First-principles data

We ran transition-state theory on r2SCAN+rVV10 on tricarbonyl(trimethylenemethane)ruthenium adsorbed on a full inhibitor layer of 1-hexene (bound by BuCHCH2 → C6H11* + ½ H2; 2.7 per nm²) on Cu(111) (clean surface) (1.48 nm² supercell) (remark: not checked against measurements; with estimated vibrations) and found that its Arrhenius activation energy of molecular desorption (250 °C) is 0.64 eV, its log10 of the prefactor of molecular desorption in s⁻¹ (250 °C) is 17.6, its log10 of the rate constant of molecular desorption in s⁻¹ (150 °C) is 9.9, its log10 of the rate constant of molecular desorption in s⁻¹ (250 °C) is 11.4 and its log10 of the rate constant of molecular desorption in s⁻¹ (350 °C) is 12.4.